* Sc<sub>2</sub>MgZn<sub>2</sub> (P4/mbm, No. 127): r²SCAN C<sub>abs</sub>/V of a small sphere in water (400–700 nm) 28 μm²/μm³, C<sub>abs</sub>/V of a small sphere in water (700–1350 nm) 6.5 μm²/μm³
* CaCrAs<sub>2</sub> (R-3m, No. 166): r²SCAN NN Cr–As separation 2.57 Å, NN Ca–As separation 2.95 Å
* Rh<sub>5</sub>GaAl<sub>2</sub> (Pbam, No. 55): r²SCAN C<sub>abs</sub>/V of a small sphere in water (400–700 nm) 14 μm²/μm³, C<sub>abs</sub>/V of a small sphere in water (700–1350 nm) 3.9 μm²/μm³
* Sr<sub>2</sub>Pt (C2/m, No. 12): r²SCAN+rVV10 mean atoms-in-molecules (AIM) charge on Sr 0.98 e, mean atoms-in-molecules (AIM) charge on Pt -1.95 e
* C<sub>10</sub>H<sub>8</sub>I<sub>3</sub>N<sub>2</sub>Sb (P-1, No. 2): r²SCAN+rVV10 bandgap pressure coefficient α<sub>P</sub> -181 meV/GPa, calculated volume deformation potential of the band gap a<sub>V</sub> 2.16 eV, calculated direct band gap deformation potential ∂E<sub>g</sub>,dir/∂ln V 1.86 eV, bulk modulus of elasticity 11.9 GPa
* MgIrCuZn (F-43m, No. 216): r²SCAN mean atomic volume 13.8 Å^3/atom
* MgPt<sub>3</sub>In<sub>5</sub> (C2/c, No. 15): r²SCAN formation energy from the elements -0.64 eV/atom
* KNI (P21/c): r²SCAN+rVV10 absolute value of eQV_zz/h at the nitrogen nucleus 5.50 MHz, highest N NQR frequency 4.13 MHz, EFG V<sub>zz</sub> (I) -1.75 ×10²¹ V/m², (V<sub>xx</sub> − V<sub>yy</sub>)/V<sub>zz</sub> at the I site 0.29, absolute value of eQV_zz/h at the iodine nucleus 29.1 MHz, highest I NQR frequency 8.59 MHz
* CsAuBi<sub>2</sub> (P2/m, No. 10): r²SCAN+rVV10 formation energy from the elements -0.31 eV/atom
* TiNb2Rh (P4mm): r²SCAN EFG V<sub>zz</sub> (Ti) 0.46 ×10²¹ V/m², (V<sub>xx</sub> − V<sub>yy</sub>)/V<sub>zz</sub> at the Ti site 0.00, absolute value of eQV_zz/h at the titanium nucleus 2.73 MHz, highest Ti NQR frequency 0.586 MHz, EFG V<sub>zz</sub> (Rh) -9.32 ×10²¹ V/m², (V<sub>xx</sub> − V<sub>yy</sub>)/V<sub>zz</sub> at the Rh site 0.00
* Co<sub>7</sub>Pd (Fm-3m, No. 225): r²SCAN with spin–orbit coupling orbital contribution to the Pd magnetic moment with spins oriented along the a axis 0.019 Bohr magnetons
* Hf3AgC (Cmcm): r²SCAN reflectivity at 450 nm 36 %, reflectivity at 550 nm 51 %, reflectivity at 633 nm 55 %, reflectivity at 650 nm 55 %
* ZrTiCo (P4/nmm, No. 129): r²SCAN absolute value of eQV_zz/h at the titanium nucleus 6.75 MHz, highest Ti NQR frequency 1.45 MHz, EFG V<sub>zz</sub> (Co) 3.21 ×10²¹ V/m², (V<sub>xx</sub> − V<sub>yy</sub>)/V<sub>zz</sub> at the Co site 0.00, absolute value of eQV_zz/h at the cobalt nucleus 32.6 MHz, highest Co NQR frequency 6.99 MHz
* YNiC2 (Amm2): r²SCAN ε<sub>1</sub> at 633 nm 6.9, absorptive part ε<sub>2</sub> of the complex permittivity for 633 nm light 16
* CrFeAl<sub>12</sub> (Amm2, No. 38): r²SCAN net magnetic moment μ 0.03 μ_B/atom
* Sr<sub>2</sub>PdIn<sub>7</sub> (P-4m2, No. 115): r²SCAN avg. Bader vol. (Sr) 22.0 Å³, avg. Bader vol. (Pd) 26.7 Å³, avg. Bader vol. (In) 29.0 Å³